DFT results

HSE06 on r²SCAN+rVV10 geometries run on tetragonal (P42/nmc) HfO2 doped with 12.5 at.% Ce (cation basis), clamped to the polar phase's (001) plane at -2% biaxial strain, in its own lowest orientation, one quasi-random Hf28Ce4O64 cell (remark: not checked against measurements; the tetragonal cell is distorted, and is tetragonal only on average) finished: calculated electronic band gap (counting any defect levels) = 3.92 eV
DFT (PBEsol) run on monoclinic Hf0.5Zr0.5O2, space group P21/c, with Zn on 3.12% and W on 3.12% of cation sites, stress-free, one quasi-random Hf15Zr15ZnWO64 cell (remark: not checked against measurements) finished: calculated electronic band gap (counting any defect levels) = 2.31 eV
HSE06 on r²SCAN+rVV10 geometries run on polar orthorhombic (Pca21) ZrO2 with Mg on 3.12% of the cation sites and Mo on 3.12% of the cation sites, stress-free, one quasi-random Zr30MgMoO64 cell, uniform polarization reversal through the tetragonal structure finished: calculated electronic band gap (at the transition state) = 3.44 eV
HSE06 hybrid DFT run on t-phase ZrO2 (P42/nmc) with 6.25% Na (cation-site basis) and 4.69% compensating O vacancies (O-site basis), stress-free, one quasi-random Zr30Na2O61 cell (remark: not checked against measurements; the tetragonal cell is distorted, and is tetragonal only on average) finished: calculated electronic band gap (counting any defect levels) = 5.60 eV